DFT results

We ran DFT (PBEsol) on Cu3YLa2O6 (space group C2/m) and found that its calculated smallest valence-to-conduction band gap at the same k-point is 2.490 eV.